First-principles data

Calculations on a 2-atom Mo cluster on monolayer MoTe2 (lowest form found, unreacted with the surface) with HSE06+D3(BJ)//r2SCAN+rVV10 (remark: the same calculation in r2SCAN+rVV10 missed its lab check; the cluster lies on the sheet's other side; rests on an intact structure that is metastable against reacting with the surface) yield a per-atom atomisation energy of the adsorbed cluster into gas-phase atoms, leaving the clean slab of 2.59 eV.
With r2SCAN+rVV10, we obtain for Co2 cluster adsorbed on the clean (001) surface of monoclinic WO3 (most stable configuration found, no reaction with the surface) (remark: this method missed its lab check; an atom lies within the surface) a per-atom atomisation energy of the adsorbed cluster into gas-phase atoms, leaving the clean slab of 3.75 eV.
Calculations on a 4-atom niobium nucleus on the surface of monolayer WS2 (most stable configuration found, no reaction with the surface) with PBEsol (remark: the same calculation in r2SCAN+rVV10 missed its lab check; the program warned about an electronic state) yield a per-atom atomisation energy of the adsorbed cluster into gas-phase atoms, leaving the clean slab of 5.01 eV.
With HSE06+D3(BJ)//r2SCAN+rVV10, we obtain for Nb_2 on clean Si(100)-p(2×2) with buckled dimers (most stable configuration found, no reaction with the surface) (remark: the same calculation in r2SCAN+rVV10 missed its lab check; may include a change of the surface itself; rests on an intact structure that is metastable against reacting with the surface) a per-atom atomisation energy of the adsorbed cluster into gas-phase atoms, leaving the clean slab of 5.74 eV.
With PBEsol, we obtain for 2-atom niobium cluster on the (100) surface of copper (most stable configuration found, no reaction with the surface) (remark: the same calculation in r2SCAN+rVV10 missed its lab check; the program warned about an electronic state) a per-atom atomisation energy of the adsorbed cluster into gas-phase atoms, leaving the clean slab of 5.76 eV.
Calculations on a 6-atom Sb cluster on bare rutile TiO2(110) (lowest form found, unreacted with the surface) with HSE06+D3(BJ)//r2SCAN+rVV10 (remark: the same calculation in r2SCAN+rVV10 missed its lab check; depends on the slab's thickness) yield a per-atom atomisation energy of the adsorbed cluster into gas-phase atoms, leaving the clean slab of 2.68 eV and a ΔE of fission into supported clusters of size 4 and 2 of 1.35 eV.
Calculations on 2-atom tin cluster on the (111) surface of platinum (most stable configuration found, no reaction with the surface) with PBEsol (remark: the same calculation in r2SCAN+rVV10 missed its lab check; the program warned about an electronic state) yield a per-atom atomisation energy of the adsorbed cluster into gas-phase atoms, leaving the clean slab of 5.30 eV.
Calculations on a cluster of 2 nickel atoms on a bare (10-10)-oriented wurtzite ZnO substrate (most stable configuration found, no reaction with the surface) with HSE06+D3(BJ)//r2SCAN+rVV10 (remark: the same calculation in r2SCAN+rVV10 missed its lab check) yield a per-atom atomisation energy of the adsorbed cluster into gas-phase atoms, leaving the clean slab of 2.60 eV.
Calculations on a 4-atom tin cluster adsorbed on the hydrogen-passivated 4H-SiC(0001) surface (one H per outermost Si) (most stable configuration found, no reaction with the surface) with rev-vdW-DF2 (remark: the same calculation in r2SCAN+rVV10 missed its lab check; the program warned about an electronic state; a cluster changed between flat and heaped in this method) yield a per-atom atomisation energy of the adsorbed cluster into gas-phase atoms, leaving the clean slab of 2.43 eV.
With PBEsol, we obtain for a 3-atom Mn cluster on the bare InP(110) surface (most stable configuration found, no reaction with the surface) (remark: the same calculation in r2SCAN+rVV10 missed its lab check; an atom lies within the surface; rests on an intact structure that is metastable against reacting with the surface; the flat form isn't level) a per-atom atomisation energy of the adsorbed cluster into gas-phase atoms, leaving the clean slab of 3.36 eV.